DFT results

Crystal & Space group & Theory & Remark & Result \\
\hline
CoSi–Ga$_{2}$AsSb(110) interface & - & r2SCAN with HSE06 band edges & this method failed a lab check: a barrier's change between two contacts on one III–V crystal; this method failed a lab check: a barrier's change between two nitrides or other such compounds on Si or Ge & electron barrier 0.135 eV; hole barrier 0.276 eV \\
Sc$_{4}$Cu$_{2}$In$_{5}$ intermetallic & P2/m & r²SCAN & - & volume 20.8 Å³ per atom \\
Re$_{3}$Y–a-Al$_{2}$O$_{3}$ interface & - & r²SCAN & a learned potential made the glass & work function of the parted electrode 2.83 eV; unrelaxed work of separation 2.80 J/m² \\
Ti–CdSe(10$\bar{1}$0) interface & - & r²SCAN & - & interface energy -0.679 J/m² \\
Cmcm YGe(111) on R-3m Ba3As2O8(01-15) & - & r2SCAN+rVV10 with HSE06 band edges & this method failed a lab check: a barrier's change between two metals on one substrate & electron barrier 1.10 eV; hole barrier 5.17 eV \\
Ge$_{0.875}$Sn$_{0.125}$/Si$_{0.09375}$Ge$_{0.90625}$ heterojunction on a (001) Ge$_{0.9}$Sn$_{0.1}$ substrate & - & HSE06 with spin–orbit coupling & - & electron barrier from the first layer into the second 0.187 eV; hole barrier from the first layer into the second 0.116 eV; theoretical first layer's gap 0.280 eV; theoretical second layer's gap 0.584 eV \\
Pm-3m Cu3Au(110) on Im-3m Ta(110), fit 2 & - & r2SCAN+rVV10 & - & work of separation 4.00 J/m²; shortest distance across 2.60 Å; contact potential -0.298 eV \\
fcc Cu(111) on a hexagonal InGaO$_{3}$(0001) substrate & - & r2SCAN+rVV10 & - & shortest distance across 1.96 Å; interface dipole 0.465 eV \\